First-principles data

Calculations on the etch step (*O)SiCl3 + HF(g) → *OH + SiCl3F(g) (HF breaking the last Si-O back bond; once the site has reacted with 2 HCl) on OH-terminated amorphous SiO₂ (4.1 OH nm⁻²) (reacting Si: initial d(Si-O) = 1.61 Å, d(Si-Cl) = 2.01, 2.03, 2.04 Å, 1.61 Å bond broken, 1.45 nm² supercell) with r2SCAN+rVV10 (remark: one patch of a glass that a learned potential made; one site of one small amorphous model; the surface is metastable, as it has a lower form) yield a zero-point correction to the activation barrier (from the adsorbed state) of -0.09 eV, a zero-point correction to the transition-state energy (relative to the separated reactants) of 0.00 eV, a zero-point correction to the adsorption energy before reaction of 0.08 eV and a zero-point correction to the reaction energy (from the separated reactants to the separated products) of 0.08 eV.
With r2SCAN+rVV10, we obtain for the reaction Si2H6(g) + H* → Si2H5* + H2(g) (exchange with a surface group; the molecule's Si atom gives one of its own H atoms to the leaving group, and takes the surface's) at a surface Si atom on Si(111) with hydrogen termination (A_cell = 1.15 nm²) a zero-point correction to the activation barrier (from the adsorbed state) of -0.11 eV, a zero-point correction to the transition-state energy (relative to the separated reactants) of -0.10 eV, a zero-point correction to the adsorption energy before reaction of 0.02 eV and a zero-point correction to the reaction energy (from the separated reactants to the separated products) of -0.11 eV.